First-principles data

When RbScTe2 (space group P63/mmc) is calculated with r2SCAN+D3(BJ), the ε_s is 13.

When CsLiCdTe2 (space group I-4m2) is calculated with DFT (PBEsol), the volume per atom is 33 Å3/atom.

When Ba2IrH5 (space group I4mm, no. 107) is calculated with DFT (PBEsol) (remark: doubtful: two programs disagree under PBEsol), the hole conductivity effective mass (directional harmonic mean) is 1.517 mₑ.

We ran r2SCAN meta-GGA on W4Mo (space group C2/m, no. 12) and found that its intrinsic resistivity at 300 K is 5 micro-ohm cm.

When MnFe7 (space group Fm-3m) (on the lattice of MnNi7) is calculated with vdW-DF-cx+SOC (remark: doubtful), the magnetic moment per atom is 0.3 μ_B/atom.

We ran DFT (PBEsol) on CdZn3SeTe3 (space group Amm2, no. 38) ((010) in-plane biaxial strain of +0.5%) and found that its lowest ω_opt(Γ) (< 0 if imaginary) is 37.82 cm-1.

When PbMnF6 (space group R-3m, no. 166) is calculated with HSE06 hybrid DFT, the formation enthalpy is -2.5 eV/atom.

We ran DFT-LDA on K2AsF5 (space group I4mm, no. 107) and found that its formation enthalpy is -2.7 eV/atom.